compound	symmetry	method	result	experiment
Sc3ZnO	P63/m	GGA-PBEsol	elastic stiffness constant C33 194.9 GPa; elastic stiffness constant C44 34.84 GPa; VRH Poisson's ratio 0.261; longitudinal sound speed in the polycrystalline material 6.082 km/s; transverse elastic wave velocity in the polycrystal 3.460 km/s; Θ_D (elastic) 451.6 K	-
W2V2Ge3Si5	P4mm, no. 99	GGA-PBEsol	elastic stiffness constant C33 424.3 GPa; elastic stiffness constant C44 193.8 GPa; VRH Poisson's ratio 0.186; longitudinal sound speed in the polycrystalline material 6.841 km/s; transverse elastic wave velocity in the polycrystal 4.247 km/s; Θ_D (elastic) 584.8 K	-
ZrNbSe4 (zirconium niobium selenide)	I-4m2, no. 119	GGA-PBEsol	elastic stiffness constant C33 73.73 GPa; elastic stiffness constant C44 30.68 GPa; intraband plasma frequency ω_p (isotropic average) 3.044 eV; intraband plasma energy for polarisation parallel to the basal plane 3.342 eV; c-axis unscreened plasma energy 2.338 eV; ρ × λ (directional average) 25.34 10⁻¹⁶ Ω m²	-
MgSnO3	R3c	GGA-PBEsol	elastic stiffness constant C33 262.5 GPa; elastic stiffness constant C44 93.65 GPa; VRH Poisson's ratio 0.268; longitudinal sound speed in the polycrystalline material 7.099 km/s; transverse elastic wave velocity in the polycrystal 3.998 km/s; Θ_D (elastic) 591.9 K	-
Ga2Al5P4Bi3	R3m, no. 160	GGA-PBEsol	elastic stiffness constant C33 119.5 GPa; elastic stiffness constant C44 24.79 GPa; VRH Poisson's ratio 0.292; longitudinal sound speed in the polycrystalline material 4.429 km/s; transverse elastic wave velocity in the polycrystal 2.401 km/s; Θ_D (elastic) 273.7 K	-
NbBS	R-3m, no. 166	rVV10	elastic stiffness constant C33 85.66 GPa; elastic stiffness constant C44 17.07 GPa; VRH Poisson's ratio 0.250	-
Al2BP3	I-4m2, no. 119	r²SCAN	elastic stiffness constant C33 207.9 GPa; elastic stiffness constant C44 77.92 GPa; VRH Poisson's ratio 0.242; H_V (empirical estimate) 10.03 GPa; longitudinal sound speed in the polycrystalline material 8.812 km/s; transverse elastic wave velocity in the polycrystal 5.141 km/s	-
Zr2Ir3In2	R-3m	GGA-PBEsol	elastic stiffness constant C33 231.8 GPa; elastic stiffness constant C44 46.35 GPa; VRH Poisson's ratio 0.354; longitudinal sound speed in the polycrystalline material 4.343 km/s; transverse elastic wave velocity in the polycrystal 2.066 km/s; Θ_D (elastic) 260.4 K	-
intermetallic IrRh5Ni3	P31m, no. 157	GGA-PBEsol	elastic stiffness constant C33 497.6 GPa; elastic stiffness constant C44 133.1 GPa; largest single-site spin moment (m_max) 0.387 μB; VRH Poisson's ratio 0.274; longitudinal sound speed in the polycrystalline material 6.081 km/s; transverse elastic wave velocity in the polycrystal 3.395 km/s	-
ZrIrGa5	P4/mmm	GGA-PBEsol	elastic stiffness constant C33 196.4 GPa; elastic stiffness constant C44 51.41 GPa; VRH Poisson's ratio 0.322; longitudinal sound speed in the polycrystalline material 4.624 km/s; transverse elastic wave velocity in the polycrystal 2.370 km/s; Θ_D (elastic) 308.7 K	-
SnZrCl6 (tin zirconium chloride)	R-3, no. 148	HSEsol	elastic stiffness constant C33 31.20 GPa; elastic stiffness constant C44 16.20 GPa; VRH Poisson's ratio 0.233; longitudinal sound speed in the polycrystalline material 3.013 km/s; transverse elastic wave velocity in the polycrystal 1.778 km/s; Θ_D (elastic) 194.5 K	-
Sc5AlN6 (scandium aluminum nitride)	P-3m1, no. 164	r²SCAN	elastic stiffness constant C33 473.9 GPa; elastic stiffness constant C44 153.5 GPa; VRH Poisson's ratio 0.207; longitudinal sound speed in the polycrystalline material 10.09 km/s; transverse elastic wave velocity in the polycrystal 6.131 km/s; Θ_D (elastic) 908.6 K	-
Sb4Se4Br3Cl	P3m1, no. 156	rVV10	elastic stiffness constant C33 32.63 GPa; elastic stiffness constant C44 11.90 GPa; highest Γ-point phonon frequency of the simulation cell 202.2 cm⁻¹; enthalpy of mixing ΔH_mix from the P3m1 end members SbSeCl and SbSeBr 1.278 meV atom⁻¹; VRH Poisson's ratio 0.281	-
Ba2Zn2SiSn	P-6m2, no. 187	HSE	elastic stiffness constant C33 58.05 GPa; elastic stiffness constant C44 28.76 GPa; VRH Poisson's ratio 0.219; longitudinal sound speed in the polycrystalline material 3.933 km/s; transverse elastic wave velocity in the polycrystal 2.359 km/s; Θ_D (elastic) 251.1 K	-
NbVN (niobium vanadium nitride)	P4/nmm, no. 129	GGA-PBEsol	elastic stiffness constant C33 485.8 GPa; elastic stiffness constant C44 124.8 GPa; intraband plasma frequency ω_p (isotropic average) 5.492 eV; intraband plasma energy for polarisation parallel to the basal plane 6.108 eV; c-axis unscreened plasma energy 3.983 eV; ρ × λ (directional average) 9.051 10⁻¹⁶ Ω m²	-
β-BeO	-	GGA-PBEsol	elastic stiffness constant C33 459.1 GPa; elastic stiffness constant C44 128.7 GPa; VRH Poisson's ratio 0.240; longitudinal sound speed in the polycrystalline material 11.38 km/s; transverse elastic wave velocity in the polycrystal 6.653 km/s; Θ_D (elastic) 1140 K	BeO (P63mc): Poisson's ratio = 0.252 (ceramic, 99.5% pure, density 2.86 g/cm3, acoustic microscopy pulse echo), Debye temperature = 1180 K (calorimetric); BeO (bromellite, P63mc): transverse speed of sound = 7.345 km/s (polycrystal, 298 K, ultrasonic interferometry); BeO (wurtzite, P63mc): longitudinal speed of sound = 12.391 km/s (298 K, Hill average from single-crystal constants, ultrasonic pulse)